Computed values

r2SCAN run on fergusonite erbium tantalate (space group C2/c) finished: second-order elastic constant C44 = 67.1 GPa, second-order elastic constant C55 = 105 GPa, second-order elastic constant C66 = 70.8 GPa, second-order elastic constant C15 = 9.4 GPa, second-order elastic constant C25 = -8.3 GPa, second-order elastic constant C35 = -24.7 GPa
r²SCAN+rVV10 run on In2CuPSe2 (space group I-4m2) finished: second-order elastic constant C11 = 111 GPa, second-order elastic constant C12 = 34.5 GPa, second-order elastic constant C13 = 55.6 GPa, second-order elastic constant C33 = 86.1 GPa, second-order elastic constant C44 = 35.6 GPa, second-order elastic constant C66 = 15.8 GPa
r2SCAN run on Al2LaSi2 (space group P-3m1) finished: second-order elastic constant C11 = 129 GPa, second-order elastic constant C12 = 39.8 GPa, second-order elastic constant C13 = 55.1 GPa, second-order elastic constant C33 = 139 GPa, second-order elastic constant C44 = 50.5 GPa, second-order elastic constant C14 = 16.4 GPa
r²SCAN+rVV10 run on Ba7As3 (space group P6_3mc) finished: second-order elastic constant C11 = 41.2 GPa, second-order elastic constant C12 = 14.8 GPa, second-order elastic constant C13 = 11.2 GPa, second-order elastic constant C33 = 27.4 GPa, second-order elastic constant C44 = 10.9 GPa
r2SCAN run on Ba3Ca2 (space group Cmcm) finished: second-order elastic constant C11 = 21.0 GPa, second-order elastic constant C12 = 9.7 GPa, second-order elastic constant C13 = 1.9 GPa, second-order elastic constant C22 = 22.9 GPa, second-order elastic constant C23 = 3.9 GPa, second-order elastic constant C33 = 23.1 GPa
r2SCAN run on Cu2PtMn (space group I4/mmm) finished: second-order elastic constant C11 = 220 GPa, second-order elastic constant C12 = 147 GPa, second-order elastic constant C13 = 140 GPa, second-order elastic constant C33 = 210 GPa, second-order elastic constant C44 = 92.1 GPa, second-order elastic constant C66 = 91.2 GPa
r2SCAN run on Gd2SiO7C (space group P-1) finished: second-order elastic constant C11 = 237 GPa, second-order elastic constant C12 = 62.0 GPa, second-order elastic constant C13 = 75.5 GPa, second-order elastic constant C22 = 233 GPa, second-order elastic constant C23 = 82.8 GPa, second-order elastic constant C33 = 228 GPa
r²SCAN+rVV10 run on YTaS4 (space group C2/c) finished: second-order elastic constant C11 = 119 GPa, second-order elastic constant C12 = 19.4 GPa, second-order elastic constant C13 = 43.2 GPa, second-order elastic constant C22 = 16.2 GPa, second-order elastic constant C23 = 2.7 GPa, second-order elastic constant C33 = 111 GPa
r2SCAN run on Pd2SrP4 (space group Fddd) finished: second-order elastic constant C11 = 158 GPa, second-order elastic constant C12 = 69.6 GPa, second-order elastic constant C13 = 73.7 GPa, second-order elastic constant C22 = 157 GPa, second-order elastic constant C23 = 80.0 GPa, second-order elastic constant C33 = 159 GPa
r²SCAN+rVV10 run on NiB12H12 (space group C2/c) (remark: elastically unstable) finished: second-order elastic constant C44 = -0.1 GPa, second-order elastic constant C55 = 2.6 GPa, second-order elastic constant C66 = -1.5 GPa, second-order elastic constant C15 = 0.4 GPa, second-order elastic constant C25 = -0.6 GPa, second-order elastic constant C35 = -1.7 GPa
r2SCAN run on Co6Fe (space group I4/mmm) finished: second-order elastic constant C11 = 291 GPa, second-order elastic constant C12 = 161 GPa, second-order elastic constant C13 = 162 GPa, second-order elastic constant C33 = 287 GPa, second-order elastic constant C44 = 156 GPa, second-order elastic constant C66 = 156 GPa
r2SCAN run on YAu2Ga2 (space group P4/nmm) finished: second-order elastic constant C11 = 144 GPa, second-order elastic constant C12 = 78.8 GPa, second-order elastic constant C13 = 104 GPa, second-order elastic constant C33 = 142 GPa, second-order elastic constant C44 = 35.5 GPa, second-order elastic constant C66 = 26.4 GPa
r2SCAN run on ZrMn6Si6 (space group P6/mmm) finished: second-order elastic constant C11 = 354 GPa, second-order elastic constant C12 = 83.6 GPa, second-order elastic constant C13 = 67.4 GPa, second-order elastic constant C33 = 418 GPa, second-order elastic constant C44 = 114 GPa
r²SCAN+rVV10 run on C8H20Br2N2 (space group P2_1/c) finished: second-order elastic constant C44 = 8.8 GPa, second-order elastic constant C55 = 11.6 GPa, second-order elastic constant C66 = 7.7 GPa, second-order elastic constant C15 = 3.3 GPa, second-order elastic constant C25 = 0.5 GPa, second-order elastic constant C35 = 1.4 GPa
r²SCAN+rVV10 run on AgLaSrTeS2 (space group Cmcm) (remark: elastically unstable) finished: second-order elastic constant C44 = -9.1 GPa, second-order elastic constant C55 = 22.6 GPa, second-order elastic constant C66 = 27.7 GPa
r2SCAN run on Zn4RuY2 (space group P4/nmm) finished: second-order elastic constant C11 = 174 GPa, second-order elastic constant C12 = 65.7 GPa, second-order elastic constant C13 = 63.8 GPa, second-order elastic constant C33 = 155 GPa, second-order elastic constant C44 = 48.6 GPa, second-order elastic constant C66 = 74.2 GPa